Calculated properties

According to r²SCAN+rVV10, CuGa3Hf3 (No. 12) has an elongation ratio of the Wulff shape of 1.06, a Wulff shape flatness of 1.02, a surface area fraction of the dominant form on the equilibrium crystal shape of 18.2 %, a mean surface energy of the equilibrium morphology of 2.10 J m-2, an energy of formation of a 5 nm nanocrystal of -0.252 eV atom⁻¹ and an ECS sphericity of 0.95.

At the r²SCAN+rVV10 level, Nb4CuSi (P4/mcc) shows an elongation ratio of the Wulff shape of 1, a Wulff shape flatness of 1.028, a surface area fraction of the dominant form on the equilibrium crystal shape of 40 %, a mean surface energy of the equilibrium morphology of 2.71 J m-2, an energy of formation of a 5 nm nanocrystal of 0.046 eV atom⁻¹ and an ECS sphericity of 0.98.

According to r²SCAN+rVV10, Rb2Te6Zr3 (No. 12) has an elongation ratio of the Wulff shape of 1, a Wulff shape flatness of 1.05, a surface area fraction of the dominant form on the equilibrium crystal shape of 52 %, a mean surface energy of the equilibrium morphology of 0.33 J m-2, an energy of formation of a 5 nm nanocrystal of -1.067 eV atom⁻¹ and an ECS sphericity of 0.86.

According to r²SCAN+rVV10, Nd4Te3Zn (No. 65) has an elongation ratio of the Wulff shape of 1.03, a Wulff shape flatness of 1.049, a surface area fraction of the dominant form on the equilibrium crystal shape of 67 %, a mean surface energy of the equilibrium morphology of 0.70 J m-2 and an energy of formation of a 5 nm nanocrystal of -1.163 eV atom⁻¹.

According to r2SCAN meta-GGA, Te2Y (No. 12) has an elongation ratio of the Wulff shape of 1.18, a Wulff shape flatness of 1.53, a surface area fraction of the dominant form on the equilibrium crystal shape of 42 %, a mean surface energy of the equilibrium morphology of 0.322 J m-2, an energy of formation of a 5 nm nanocrystal of -1.258 eV atom⁻¹ and an ECS sphericity of 0.82.

At the r2SCAN meta-GGA level, B2Co2Gd (No. 139) shows an elongation ratio of the Wulff shape of 1, a Wulff shape flatness of 1.38, a surface area fraction of the dominant form on the equilibrium crystal shape of 44 %, a mean surface energy of the equilibrium morphology of 2.26 J m-2, an energy of formation of a 5 nm nanocrystal of -0.269 eV atom⁻¹ and an ECS sphericity of 0.94.

According to r2SCAN meta-GGA, Heusler AlCo2Hf has an elongation ratio of the Wulff shape of 1, a Wulff shape flatness of 1, a mean surface energy of the equilibrium morphology of 2.437 J m-2, an energy of formation of a 5 nm nanocrystal of -0.287 eV atom⁻¹ and an ECS sphericity of 0.94.

At the r2SCAN meta-GGA level, AlO6TeY (No. 163) shows an elongation ratio of the Wulff shape of 1.01, a Wulff shape flatness of 1, a surface area fraction of the dominant form on the equilibrium crystal shape of 63 %, a mean surface energy of the equilibrium morphology of 1.38 J m-2, an energy of formation of a 5 nm nanocrystal of -2.490 eV atom⁻¹ and an ECS sphericity of 0.937.

According to r2SCAN meta-GGA, Zr2N (I41/amd) has an elongation ratio of the Wulff shape of 1.02, a Wulff shape flatness of 1, a surface area fraction of the dominant form on the equilibrium crystal shape of 45 %, a mean surface energy of the equilibrium morphology of 1.975 J m-2, an energy of formation of a 5 nm nanocrystal of -1.106 eV atom⁻¹ and an ECS sphericity of 0.90.

At the r²SCAN+D4 level, paraguanajuatite (dibismuth triselenide) shows an elongation ratio of the Wulff shape of 1, a Wulff shape flatness of 3.19, a surface area fraction of the dominant form on the equilibrium crystal shape of 58 %, a mean surface energy of the equilibrium morphology of 0.25 J m-2, an energy of formation of a 5 nm nanocrystal of -0.364 eV atom⁻¹ and an ECS sphericity of 0.74.

At the r2SCAN meta-GGA level, trinickel boride (No. 62) shows an elongation ratio of the Wulff shape of 1.02, a Wulff shape flatness of 1.07, a surface area fraction of the dominant form on the equilibrium crystal shape of 13 %, a mean surface energy of the equilibrium morphology of 2.54 J m-2, an energy of formation of a 5 nm nanocrystal of -0.063 eV atom⁻¹ and an ECS sphericity of 0.97.

At the r²SCAN+rVV10 level, AgCd2GaTe4 (No. 121) shows an elongation ratio of the Wulff shape of 1, a Wulff shape flatness of 1, a surface area fraction of the dominant form on the equilibrium crystal shape of 55 %, a mean surface energy of the equilibrium morphology of 0.40 J m-2, an energy of formation of a 5 nm nanocrystal of -0.300 eV atom⁻¹ and an ECS sphericity of 0.92.